Computed values

Task: estimate the r²SCAN ΔSCF on r²SCAN+rVV10 geometries result for a C atom (bonded to O and 2 C; one of 2 alike) of intact adsorbed acetylacetone (enol) on amorphous Al2O3 with 7.2 OH per nm² (coverage 0.90 per nm²) (remark: not checked against measurements; one small patch, and a learned potential made the glass; the surface is metastable, as it has a lower form).
Answer: initial-state part of the C 1s shift (relative to C bonded to O and 2 C in gaseous Hacac, 1.31, 1.38 and 1.49 Å from its heavy neighbours) 1.22 eV

Task: estimate the r²SCAN ΔSCF on r²SCAN+rVV10 geometries result for a C atom (bonded to H, 2 C and Co; one of 9 alike) of intact adsorbed CoCp2 on Ru(0001) slab with an ordered (2×2) overlayer of O adatoms in threefold hcp positions (¼ monolayer) (coverage 0.99 per nm²) (remark: not checked against measurements).
Answer: initial-state contribution to ΔCEBE(C 1s) w.r.t. C bonded to 4 H in an isolated CH4 molecule, with the work function φ of the adsorbate-free slab added 3.57 eV

Task: estimate the r²SCAN ΔSCF on r²SCAN+rVV10 geometries result for a C atom (in C6H6, which has no bond to the surface; bonded to H and 2 C; one of 6 alike) of reacted Mo(C6H6)2 (split into C6H6Mo (on Mo and O) and C6H6 (with no bond to the surface)) on Mo(110), with half a layer of O in threefold hollows (2×1) (coverage 0.89 per nm²) (remark: not checked against measurements; other products may be lower).
Answer: initial-state part of the C 1s shift (relative to C bonded to H, 2 C and Mo in gaseous Mo(C6H6)2, after adding the adsorbate-free surface's work function) 0.95 eV

Q: What does r²SCAN ΔSCF on r²SCAN+rVV10 geometries give for a C atom (in C9H15Pt; bonded to 3 H and Pt; C-Pt 2.04 Å; one of 2 alike) of the adsorbed product of the step Pt(MeCp)Me3 → C9H15Pt* + H* (Pt(MeCp)Me3 dissociates at a C-H bond of the ring's methyl) on clean Ir(111) (coverage 0.98 per nm²) (remark: not checked against measurements; the product may have lower forms)?
A: The initial-state part of the C 1s shift (relative to C bonded to 3 H and Pt in gaseous Pt(MeCp)Me3, after adding the adsorbate-free surface's work function) is 2.69 eV.

Q: What does r²SCAN ΔSCF on r²SCAN+rVV10 geometries give for a C atom (in CO2; bonded to 2 O, and to O of the surface) of reacted CO2 (turned into CHO3 (with OH from the slab, on Hf)) on amorphous HfO2 with a surface OH density of 6.7 nm⁻² (coverage 0.84 per nm²) (remark: not checked against measurements; one small patch, and a learned potential made the glass; other products may be lower)?
A: The C 1s initial-state shift vs. C bound to 2 O in CO2(g) is -0.94 eV.

Q: What does r²SCAN ΔSCF on r²SCAN+rVV10 geometries give for a C atom (bonded to H and 2 C; one of 5 alike) of intact adsorbed benzaldehyde on surface of dried amorphous SiO2, with exposed Si atoms under strain and 1.4 free OH per square nanometre (coverage 0.69 per nm²) (remark: not checked against measurements; one small patch, and a learned potential made the glass; the surface is metastable, as it has a lower form; at best metastable, as a reacted form is lower)?
A: The initial-state part of the C 1s shift (relative to C bonded to H and 2 C in gaseous benzaldehyde, 1.39 and 1.39 Å from its heavy neighbours) is 1.27 eV.

Task: estimate the r²SCAN ΔSCF on r²SCAN+rVV10 geometries result for a C atom (in CH3Zn; bonded to 3 H and Zn) of reacted ZnMe2 (split into CH3Zn (on Al and Ni) and CH3 (on Al and Ni)) on pristine NiAl(110) (coverage 1.08 per nm²) (remark: not checked against measurements; other products may be lower).
Answer: initial-state part of the C 1s shift (relative to C bonded to 3 H and Zn in gaseous ZnMe2, after adding the adsorbate-free surface's work function) 0.49 eV

Task: estimate the r²SCAN ΔSCF on r²SCAN+rVV10 geometries result for a C atom (bonded to 3 H and Si; one of 3 alike) of intact adsorbed SiMe3(NMe2) on clean Al(111) (coverage 0.91 per nm²) (remark: not checked against measurements).
Answer: initial-state C 1s binding-energy shift vs. C bound to 3 H and Si in gas-phase (dimethylamino)trimethylsilane, after adding the adsorbate-free substrate's work function 1.24 eV

Q: What does PBEsol ΔSCF on HSE06 geometries give for a C atom (bonded to 1 H at 1.08 Å and 3 Si at 1.86 to 1.87 Å; bonded to the added H; 0.8 Å into the 4H-SiC from the interface at the C face (000-1) of 4H-SiC) at interstitial H (charge 0; spin moment 1 μB; 0.3 Å into the amorphous SiO2 from the interface at the C face (000-1) of 4H-SiC) in a stack of 4H-SiC slab with SiO2-covered polar surfaces (remark: atoms' shifts narrowly missed their lab check; one small model of the interface)?
A: The initial-state component of the C 1s binding-energy shift, referenced to the average peak position inside pristine 4H-SiC is -0.39 eV and the total minus initial-state C 1s core-level shift, both referenced to the mean line inside defect-free 4H-SiC is 0.39 eV.

Task: estimate the r²SCAN ΔSCF on r²SCAN+rVV10 geometries result for a C atom (in C5H9N2, which has no bond to the surface; bonded to H, C and N; one of 2 alike) of reacted 1,3-dimethylimidazol-2-ylidene (turned into C5H9N2 (with H from the slab, with no bond to the surface)) on Si(100)-(2×1):H,OH with one of each on every dimer and all OH along the same edge of the row (coverage 0.85 per nm²) (remark: not checked against measurements; other products may be lower).
Answer: initial-state part of the C 1s shift (relative to C bonded to H, C and N in gaseous IMe) 1.95 eV

Task: estimate the r²SCAN ΔSCF on r²SCAN+rVV10 geometries result for a C atom (bonded to H and 2 C; one of 4 alike) of intact adsorbed CoCp2 on bare C54-TiSi2(001) (coverage 0.64 per nm²) (remark: not checked against measurements; the thin slab distorts; the surface is metastable, as it has a lower form; partly dissociated, with a bond stretched by over 18%).
Answer: initial-state contribution to ΔCEBE(C 1s) w.r.t. C bonded to 4 H in an isolated CH4 molecule, with the work function φ of the adsorbate-free slab added 0.51 eV

Q: What does r²SCAN ΔSCF on r²SCAN+rVV10 geometries give for a C atom (bonded to 3 H and N; one of 8 alike) of intact adsorbed Hf(NMe2)4 on pristine TiN(100) (coverage 0.86 per nm²) (remark: not checked against measurements)?
A: The C 1s core-electron binding-energy shift excluding final-state relaxation, relative to C coordinated by 3 H and N in gas-phase Hf(NMe₂)₄, once the work function of the surface without adsorbates is added is 0.34 eV.

Task: estimate the r²SCAN ΔSCF on r²SCAN+rVV10 geometries result for a C atom (in C5HF6O2; bonded to O and 2 C; one of 2 alike) of reacted hexafluoroacetylacetone (enol) (split into C5HF6O2 (on Ti) and H (on O)) on clean anatase TiO2(101) surface (coverage 0.86 per nm²) (remark: not checked against measurements; other products may be lower).
Answer: initial-state part of the C 1s shift (relative to C bonded to O and 2 C in gaseous Hhfac, 1.31, 1.36 and 1.52 Å from its heavy neighbours) 0.05 eV

Task: estimate the r²SCAN ΔSCF on r²SCAN+rVV10 geometries result for a C atom (bonded to 3 H and N; one of 4 alike) of intact adsorbed SiMe2(NMe2)2 on pristine CoSi2(111) terminated by a complete Si–Co–Si triple layer (coverage 0.91 per nm²) (remark: not checked against measurements).
Answer: initial-state part of the C 1s shift (relative to C bonded to 3 H and N in gaseous SiMe2(NMe2)2, after adding the adsorbate-free surface's work function) 2.31 eV

Task: estimate the r²SCAN ΔSCF result for the magnesium–carbon complex (MgSi–CSi) in β-silicon nitride (charge -2, atom: C with 3 N at 1.32 to 1.43 Å, part of the defect) (remark: such values missed their lab check).
Answer: C 1s initial-state CLS vs. C_Si (q = 0) -1.87 eV

Q: What does r²SCAN ΔSCF on r²SCAN+rVV10 geometries give for a C atom (bonded to 3 H and Ga) of intact adsorbed GaMe on clean Cu(111) (coverage 1.14 per nm²) (remark: not checked against measurements)?
A: The initial-state part of the C 1s shift (relative to C bonded to 3 H and Ga in gaseous GaMe, after adding the adsorbate-free surface's work function) is 1.49 eV.